Crystal & Symmetry & Case & Functional & Remark & Result \\
\hline
NaHgVO4 & Imma & - & r²SCAN+U & - & average volume per atom 13.5 Å^3/atom \\
K2LiVO4 & Cmc2_1 & - & r2SCAN & - & ΔHf -2.44 eV per atom \\
PtTi4Te8 & P3m1 & - & r2SCAN & - & ΔHf -0.72 eV per atom \\
Sm3ReO8 & P2_1/c & - & r2SCAN & - & shear modulus G 66 GPa; Young modulus 173 GPa \\
ScCo3B2 & P6/mmm & - & PBEsol & - & B0 243 GPa \\
Ag2CuAsO4 & P1 & - & r²SCAN+rVV10 & - & net spin moment 0.00 μB/atom \\
PbO (001) & P4/nmm & - & r2SCAN & - & E_surf 0.07 J m-2 \\
AgMg8Hg7Te16 & P-4 & - & r2SCAN & - & shear modulus G 10 GPa; Young modulus 28 GPa \\
BaB6O10 & P2_13 & - & HSE06 & - & calculated smallest direct gap 7.12 eV \\
Nb3S4 (100) & Pnnm & - & r²SCAN+rVV10 & - & E_surf 1.46 J m-2 \\
Sr2ZrSiO6 (110) & Fm-3m & - & r2SCAN & - & E_surf 1.53 J m-2 \\
ordered Hf0.5Zr0.5Ru & Fm-3m & - & r2SCAN & - & B0 202 GPa \\
Zr2VW2ReO16 (001) & P-1 & - & band alignment in G0W0 (on r²SCAN's bands) & - & G₀W₀ ionisation potential (IP) 9.25 eV; one-shot GW electron affinity at the most stable facet 5.09 eV \\
CsMg4SbTe3 & P-3m1 & - & optB86b-vdW & - & D_calc 3.87 g cm⁻³; decomposition energy (negative if stable) 39 meV atom⁻¹ \\
CaBi2O4 & C2/m & neutral Bi-site vacancy, μ_Bi at the Bi-rich limit & r²SCAN+rVV10 & - & defect formation enthalpy ΔHf 5.53 eV \\
KInGe4Se10 & I-4 & - & r²SCAN+rVV10 & - & net spin moment 0.00 μB/atom \\
Sr2FeTiO6 & P4/mmm & - & r²SCAN+U & the magnetic order is undecided & largest atomic magnetic moment 3.49 μB; magnetization 0.40 T; Fermi-level spin polarization magnitude 93 %; magnetic energy difference ΔE = E_other − EFM (lowest-energy other order) 1 meV per magnetic atom \\
Hg2ReO5 & P21/c & - & r2SCAN & - & average volume per atom 19.5 Å^3/atom \\
Fe5GaAl2 & I4/mmm & - & r2SCAN & - & D_calc 6.67 g cm⁻³; cohesive energy 4.28 eV per atom; density of states at the Fermi level 0.70 per eV per atom \\
ThPt5Si (001) & P4/mmm & - & r2SCAN & - & E_surf 1.36 J m-2 \\
NbPt3 (112) & I4/mmm & - & r2SCAN & - & work function 5.09 eV \\
Cu4Si5O12 & I-4 & - & r2SCAN & - & average volume per atom 23.4 Å^3/atom \\
Pt3Hg2Bi2 & R-3m & - & r²SCAN+rVV10 & - & calculated E_gap 0.00 eV \\
SrBeF4 & I4_1/amd & - & r2SCAN & - & net spin moment 0.00 μB/atom \\
NiGa2 & Im-3m & (110) surface, no spin & r2SCAN & - & work function 4.57 eV \\
CsCuHfSe2S (130) & Cmcm & - & r2SCAN & - & E_surf 0.36 J m-2 \\
Ti2TaB6 & R-3m & - & r2SCAN & - & D_calc 7.23 g cm⁻³; decomposition energy (negative if stable) -12 meV atom⁻¹; cohesive energy 7.06 eV per atom; density of states at the Fermi level 0.22 per eV per atom \\
HfGaAl2 (101) & I4/mmm & - & r2SCAN & - & work function 4.51 eV \\
SrSi4O9 & C2 & - & r2SCAN & - & D_calc 2.86 g cm⁻³; cohesive energy 6.36 eV per atom \\
Sc2HfPd2Sn & I4_1/amd & - & r2SCAN & - & D_calc 8.43 g cm⁻³; decomposition energy (negative if stable) 97 meV atom⁻¹; cohesive energy 5.01 eV per atom; density of states at the Fermi level 0.37 per eV per atom \\
Na3TaS4 & P-42_1c & - & r2SCAN & - & average volume per atom 23.1 Å^3/atom \\
Ti3GeO8 & C2/m & - & HSE06 & - & net spin moment 0.00 μB/atom \\